{"compound": "SnSi5Ge6", "space_group": "P3m1", "system": "neutral Ge vacancy (site 1 of 6), 36-atom cell", "method": "PBEsol", "average outward breathing displacement of the defect's nearest neighbours [Å]": -0.618, "maximum change in position of a host atom [Å]": 2.088}
{"compound": "ordered ZnGa1.5Al0.5O4", "space_group": "#166", "system": "Al_{Ga}^{×} center, 28-atom simulation cell", "method": "PBEsol", "average outward breathing displacement of the defect's nearest neighbours [Å]": -0.057, "maximum change in position of a host atom [Å]": 0.063}
{"compound": "Sn4As3", "space_group": "#166", "system": "v_{As}^{×} center (site 1 of 2), 28-atom simulation cell", "method": "r2SCAN", "average outward breathing displacement of the defect's nearest neighbours [Å]": -0.040, "maximum change in position of a host atom [Å]": 0.103}
{"compound": "MgRuSn4", "space_group": "#140", "system": "v_{Ru}^{×} center, 24-atom simulation cell", "method": "r2SCAN", "average outward breathing displacement of the defect's nearest neighbours [Å]": -0.020, "maximum change in position of a host atom [Å]": 0.051}
{"compound": "SnSSe", "space_group": "#156", "system": "v_{S}^{×} center (site 1 of 3), 36-atom simulation cell", "method": "PBE+D3(BJ)", "average outward breathing displacement of the defect's nearest neighbours [Å]": 0.026, "maximum change in position of a host atom [Å]": 0.690}
{"compound": "ZrO2", "space_group": "#137", "system": "v_{Zr}^{×} center, 24-atom simulation cell", "method": "PBEsol", "average outward breathing displacement of the defect's nearest neighbours [Å]": 0.059, "maximum change in position of a host atom [Å]": 0.271}
{"compound": "GeSi5", "space_group": "#156", "system": "v_{Ge}^{×} center, 24-atom simulation cell", "method": "PBE", "average outward breathing displacement of the defect's nearest neighbours [Å]": -0.142, "maximum change in position of a host atom [Å]": 0.196}
{"compound": "ordered Si0.5Ge2.5N4", "space_group": "#6", "system": "v_{N}^{×} center (site 1 of 8), 28-atom simulation cell", "method": "r2SCAN", "average outward breathing displacement of the defect's nearest neighbours [Å]": -0.089, "maximum change in position of a host atom [Å]": 0.349}